Simulation summary

formula; case; theory; remark; log10 of the net turnover frequency in s⁻¹ at 250 °C, neglecting competing reactions; log10 of the net turnover frequency in s⁻¹ at 400 °C, neglecting competing reactions; log10 of the net turnover frequency in s⁻¹ at 550 °C, neglecting competing reactions
amorphous SiO₂ surface with an OH density of 4.1 nm⁻²; "reaction O-H* + WF6 → O-WF5* + HF at a full inhibitor layer of (dimethylamino)trimethylsilane (bound by SiMe3(NMe2) + H* → SiC3H9* + C2H7N; 2.8 per nm²), supercell area 1.45 nm², p_gas = 10 Pa"; transition-state theory on rev-vdW-DF2//r2SCAN+rVV10; "not checked against measurements; one patch of a glass that a learned potential made; the slab has a lower form; with estimated vibrations"; -17.8; -14.1; -11.7